Computed values

compound & system & method & remark & log10 of the reaction probability per collision from the gas (300 °C) \\
\hline
bond-breaking step MoOCl$_{4}$* → MoCl$_{4}$* + O* on aluminum-precovered molybdenum (110), 14.3 Al nm⁻² & 1.12 nm² of surface per periodic cell & harmonic transition-state theory on rev-vdW-DF2 & this method missed its lab check on clean surfaces' barriers; the saddle has no imaginary mode on a rigid slab; may be too fast, as any rise to the separated fragments isn't counted & 0.0 \\